{"compound": "SiH2Cl* dissociation to SiH2* and Cl* on Mo/Si-terminated t-MoSi2(110)", "method": "harmonic transition-state theory on RPBE//rev-vdW-DF2", "log10 of the forward rate constant in s⁻¹ (200 °C)": 10.6, "log10 of the forward rate constant in s⁻¹ (300 °C)": 10.9, "log10 of the forward rate constant in s⁻¹ (400 °C)": 11.1, "log10 of the backward rate constant in s⁻¹ (300 °C, per site at unit coverages)": 7.4}
{"compound": "O vacancy with added H near the amorphous Al2O3/amorphous InGaZn4O7 interface", "system": "in the amorphous Al2O3, 0.1 Å away from interface 1", "method": "HSE06", "remark": "one site in one model; a nearby site is lower; a lower state of another sort isn't counted; a lower structure may be missing; the passivant doesn't stay bonded at the defect; includes a wider rearrangement of the stack; not checked against measurements", "binding energy (positive if bound) relative to interstitial H 4.5 Å into the amorphous Al2O3 (Fermi level at the VBM of amorphous InGaZn4O7) [eV]": -0.94, "binding energy (positive if bound) relative to interstitial H 4.5 Å into the amorphous Al2O3 (Fermi level at mid-gap of amorphous InGaZn4O7) [eV]": -0.94}
{"compound": "one N atom replacing one O atom in amorphous In-Ga oxide (In:Ga atomic ratio 2:1)", "system": "where the host O had one 1.90 Å bond to Ga and three bonds to In of 2.14, 2.20 and 2.43 Å", "method": "r2SCAN", "remark": "a learned potential made the glass; not checked against measurements, and a related check on crystals missed; a single hole may be bound too weakly; one site in one model", "transition level below conduction band (+1/0) [eV]": 0.44, "transition level below conduction band (0/-1) [eV]": 0.38, "transition level above valence band (+1/0) [eV]": 1.00, "transition level above valence band (0/-1) [eV]": 1.06}
{"compound": "O(2×2)/Ru(0001) surface with hcp-site O at 1/4 ML coverage", "system": "Ru atom (bonded to 7 C, and to 3 Ru of the surface) of intact adsorbed tricarbonyl(2,3-dimethylbutadiene)ruthenium, areal coverage of 0.99 per square nanometer", "method": "PBEsol ΔSCF on r2SCAN+rVV10 geometries", "remark": "not checked against measurements; at best metastable, as a reacted form is lower; less sure for a transition metal in a compound", "core-level Ru 3d5/2 binding-energy shift (relative to Ru bonded to 7 C in gaseous Ru(dmbd)(CO)3, after adding the adsorbate-free surface's work function) [eV]": -1.29}
{"compound": "amorphous WO3 slab with a surface OH density of 4.1 per nm², modeling the native oxide on tungsten", "system": "reaction O-H* + HfCp2Me2 → O-Hf(C5H5)2Me* + CH4 (HfCp2Me2 = bis(cyclopentadienyl)dimethylhafnium), surface cell area 1.46 nm²", "method": "HSE06-D3(BJ)//r2SCAN+rVV10", "remark": "r2SCAN+rVV10 missed its lab check on barriers; a lower path may exist; one patch of a glass that a learned potential made", "activation barrier (from the adsorbed state) [eV]": -0.09, "transition-state energy (relative to the separated reactants) [eV]": -0.96}
{"compound": "the gas-phase dissociative electron attachment e⁻ + AlPhCl → AlPh⁻ + Cl", "method": "PBE0-D3(BJ)//ωB97X-D3(BJ)", "remark": "not checked against measurements", "thermochemical threshold energy at 0 K [eV]": 3.30}
{"compound": "3R-molybdenum disulfide", "space_group": "R3m", "system": "indium at the molybdenum position (In_Mo)", "method": "r2SCAN+rVV10 with HSE06 band edges", "remark": "a charge may not be stable; this method missed its lab check", "lowest stable charge [e]": -3}
{"compound": "gas-phase dissociative ionization e⁻ + SiF3(acac) → SiF3⁺ + acac + 2 e⁻", "system": "acac: acetylacetonato", "method": "r2SCAN-D4//ωB97X-D3(BJ)", "remark": "not checked against measurements", "thermochemical threshold energy at 0 K [eV]": 13.84}
{"compound": "Si2N2O glass", "system": "reaction Si-N + HF → Si-F + H-N of one molecule with one Si-N bond, reaction product for a single bond of length 1.75 Å selected for low TS energy, target Si bound to 4 N, departing N bound to 3 Si at 115° and 154° from the bond", "method": "r2SCAN+rVV10", "remark": "a learned potential made the glass; the attacked bond doesn't fully break", "Bader charge of the attacked Si [e]": 3.12, "Bader charge of the leaving N [e]": -2.02, "Bader charge of the molecule's F [e]": -0.87, "Bader charge of the transferred H [e]": 0.50}
{"compound": "aluminum", "space_group": "Fm-3m", "system": "hop of a single Zn impurity into an adjacent Al vacancy, d = 2.83 Å, Δ(x, y, z) = (0, 0.5, 0.5) in fractional coordinates", "method": "r2SCAN + a wind-force scattering model", "remark": "this method missed its lab check", "electron-wind coefficient K, the wind's effective charge times the resistivity (negative if pushed along the electron flow) (current along the jump) [μΩ cm]": -68}
{"compound": "amorphous indium gallium zinc oxide with an atomic ratio of In:Ga:Zn = 5:1:6", "system": "Zn atom (bonded to 4 O and 1 H; to 4 O without the defect; 1.71 Å from the defect) at interstitial H (charge -1; as H on metal; nearest metals Zn at 1.6 Å, Zn at 1.7 Å, In at 2.7 Å, In at 3.4 Å and Ga at 3.6 Å)", "method": "r2SCAN", "remark": "not checked against measurements; a learned potential made the glass; usually not the lowest form at this charge; includes a lasting rearrangement of the glass; without the cell's charged background, about 0.2 eV higher per unit of positive charge; with the core hole its sign may differ", "initial-state Zn 1s binding-energy shift (relative to its element's mean in the defect-free film) [eV]": -0.03, "initial-state Zn 1s binding-energy shift (relative to the same atom without the defect) [eV]": -0.17}
{"compound": "aqueous reaction Si(OH)3-NH2 + H3PO4 + H3O⁺ (Si–N cleavage, silicon nitride cluster model)", "system": "explicit solvation by 3 extra waters, 1 molar etchant in preassociated form, associative channel", "method": "B3LYP-D4/C-PCM", "remark": "this method missed its lab check; ωB97M-V's Si-N barriers are far below those from measured etch rates", "Gibbs energy rise at 25 °C (between the two points that set ωB97M-V's barrier) [kJ/mol]": 11.8}
{"compound": "aqueous cleavage of the B-O bond of B(OH)2-OSi(OH)3 (a cluster model of borosilicate glass) by HF with acetic acid", "system": "explicit solvation by 3 extra waters, 1 molar etchant in preassociated form, associative channel", "method": "LC-ωPBE-D3(BJ)/SMD//B3LYP-D4", "remark": "this method missed its lab check", "Gibbs energy of the fourth transition state relative to the separated reactants (B-O breaks, 25 °C) [kJ/mol]": 40.4, "Gibbs energy of the product complex relative to the separated reactants (25 °C) [kJ/mol]": 22.9}
{"compound": "amorphous InGaZnO4", "system": "O atom (neighbours Zn at 1.88 Å (which has 3 O), Zn at 1.98 Å (4 O), Zn at 2.05 Å (4 O), Zn at 2.12 Å (4 O); 2.34 Å from the defect) at an O vacancy (charge +2; the missing O was bonded to 2 In and 2 Zn; nearest metals Zn at 2.2 Å, In at 2.3 Å, In at 2.4 Å, Zn at 2.5 Å and Zn at 3.4 Å)", "method": "HSE06 ΔSCF on r2SCAN geometries", "remark": "not checked against measurements; a learned potential made the glass; without the cell's charged background, about 0.2 eV higher per unit of positive charge", "core-level O 1s binding-energy shift (relative to its element's mean in the defect-free film) [eV]": 0.32}
{"compound": "nickel monosilicide", "space_group": "Pnma", "system": "freestanding (001) thin film (t = 1.67 nm), atomic layers: 24, termination: Si on Ni (both faces), unrelaxed first interlayer spacing: 0.59 Å, temperature: 300 K, current direction: [100]", "method": "r2SCAN", "remark": "not checked against measurements; a slightly lower magnetic state may exist", "ballistic conductance per width (Fermi level shifted by -0.2 eV) [G₀/nm]": 9.58, "ballistic conductance per width (Fermi level shifted by -0.1 eV) [G₀/nm]": 10.6, "ballistic conductance per width (Fermi level shifted by +0.1 eV) [G₀/nm]": 10.3, "ballistic conductance per width (Fermi level shifted by +0.2 eV) [G₀/nm]": 11.8}
{"compound": "bare (110) face of tungsten", "system": "MoCl5 adsorbed on a full inhibitor layer of 1,2-ethanedithiol (bound by ethanedithiol → C2H4* + 2 S* + H2; 2.0 per nm²), less one molecule per cell,, surface cell area 1.48 nm²", "method": "transition-state theory on rev-vdW-DF2//r2SCAN+rVV10", "remark": "not checked against measurements; the inhibitors move aside, over an unknown barrier; with estimated vibrations", "Arrhenius activation energy of molecular desorption (400 °C) [eV]": 4.99, "log10 of the rate constant of molecular desorption in s⁻¹ (250 °C)": -29.5, "log10 of the rate constant of molecular desorption in s⁻¹ (400 °C)": -18.7, "log10 of the rate constant of molecular desorption in s⁻¹ (550 °C)": -11.9}
{"compound": "amorphous Al2O3 surface with an OH density of 7.2 nm⁻²", "system": "reaction OH* + aniline → NHPh* + H2O, surface cell area 1.11 nm²", "method": "HSE06-D3(BJ)//r2SCAN+rVV10", "remark": "r2SCAN+rVV10 missed its lab check on barriers; one patch of a glass that a learned potential made; the slab has a lower form", "activation barrier (from the adsorbed state) [eV]": 1.60, "transition-state energy (relative to the separated reactants) [eV]": 0.09}
{"compound": "H-terminated Si(111)", "system": "reaction SiH4(g) + H* → SiH3* + H2(g) (exchange with a surface group; the molecule's Si atom gives one of its own H atoms to the leaving group, and takes the surface's) at a surface Si atom, 1.15 nm² supercell", "method": "ωB97M-V//r2SCAN+rVV10 with a CCSD(T) cluster correction", "remark": "not checked against measurements", "adsorption energy before reaction (negative if bound) [eV]": -0.17, "reaction energy (from the separated reactants to the separated products) [eV]": -0.17, "reaction energy (from the separated reactants to the adsorbed products, before desorption) [eV]": -0.21, "desorption energy of the gaseous product [eV]": 0.04}
{"compound": "one Ir atom on defect-free freestanding single-layer GaS", "method": "rev-vdW-DF2 on r2SCAN+rVV10 geometries", "remark": "the same calculation in r2SCAN+rVV10 missed its lab check", "binding energy (at its deepest site, against the free atom, positive if bound) [eV]": 5.77, "energy relative to the free atom (at the transition state for passing through) [eV]": -3.23}
{"compound": "surface reaction CN(ad) → C(ad) + N(ad) on Rh(111) with coadsorbed carbon at 4.0 atoms/nm²", "system": "supercell area of 1.01 nm²", "method": "harmonic transition-state theory on RPBE//rev-vdW-DF2", "remark": "the layer rearranges into a higher form than its reference, and a lower one may exist", "log10 of the forward rate constant in s⁻¹ (200 °C)": -7.7, "log10 of the forward rate constant in s⁻¹ (300 °C)": -4.3, "log10 of the forward rate constant in s⁻¹ (400 °C)": -1.9}
{"compound": "amorphous indium gallium zinc oxide with an atomic ratio of In:Ga:Zn = 5:1:3", "system": "O atom (bonded to 1 Ga and 3 Zn; 3.39 Å from the defect) at an O vacancy (charge +2; the missing O was bonded to 1 Ga and 2 Zn; nearest metals Zn at 2.4 Å, Zn at 2.5 Å, Ga at 2.7 Å, In at 2.9 Å and Ga at 3.4 Å)", "method": "LAK on r2SCAN geometries", "remark": "such values missed their lab check; a learned potential made the glass; the sign means little, as η is near 1", "quadrupole coupling C_Q of ¹⁷O [MHz]": -1.69}
{"compound": "isolated neutral Mn–Ge diatomic system", "system": "spin treatment: unrestricted, state: lowest found", "method": "scalar-relativistic r2SCAN", "expectation value of S² (0.25 Å apart)": 0.75, "expectation value of S² (0.3 Å apart)": 0.75, "expectation value of S² (0.35 Å apart)": 0.75, "expectation value of S² (0.4 Å apart)": 0.76, "expectation value of S² (0.45 Å apart)": 0.76, "expectation value of S² (0.5 Å apart)": 0.76}
{"compound": "third transition state in the aqueous cleavage of the Si-O bond of Si(OH)-O at a corner of the cage Si4O6, whose other corners bear H (a cluster model of SiO2) by water", "system": "3 further explicit waters, in pure water, associative path; at this point: Si-O breaks and H transfer", "method": "ωB97M-V/SMD//B3LYP-D4", "Si-O Wiberg bond order (bond to the leaving group)": 0.31, "intrinsic atomic orbital charge on the central Si [e]": 1.88, "intrinsic atomic orbital charge on the leaving O [e]": -0.99}
{"compound": "a Ge vacancy near the interface of pseudomorphic Si0.75Ge0.25 on Si(001)", "system": "3.4 Å into the Si0.75Ge0.25 from interface 1, at a site bonded to 2 Ge + 2 Si", "method": "HSE06", "remark": "one site in one model; includes a wider rearrangement of the stack; this method missed its lab check", "vertical level above valence band of Si0.75Ge0.25 (charge 0 to -1) [eV]": 0.64, "relaxation energy after the vertical transition (charge 0 to -1) [eV]": 0.13, "vertical level above valence band of Si0.75Ge0.25 (charge -1 to 0) [eV]": 0.21, "relaxation energy after the vertical transition (charge -1 to 0) [eV]": 0.29, "mass-weighted displacement ΔQ between the charge states (0/-1) [amu^½ Å]": 7.1}